DFT results

DFT-r2SCAN run on Ti2Co3Sn (10-14) surface in P-3m1 finished: vacuum work function = 4.47 eV
HSEsol run on Cs12Pb11HgBr24Cl12 in C2/m finished: volume = 35.9 Å³ per atom
DFT-r2SCAN run on Y3CBi in Pm-3m finished: shear modulus = 55 GPa, Young's modulus (Y) = 134 GPa
DFT-r2SCAN run on ScW2 in Fd-3m finished: magnetization M = 0.00 μB/atom